First-principles data

[MACE-MPA-0 (machine-learned potential)] LuYHg6 (R-3m): lowest optical phonon at the zone centre (negative if imaginary) = 28.14 cm⁻¹